First-principles data

PBEsol run on cerium disilicide (I41/amd, no. 141) finished: V/N = 19.2 Å³/atom
HSE06 run on FePt3 (I4/mmm, no. 139), -0.75% equibiaxial strain in (001) (remark: doubtful) finished: strain energy per atom = 1.289 meV per atom, average in-plane stress (σxx + σyy)/2 (tensile > 0) = -1.712 GPa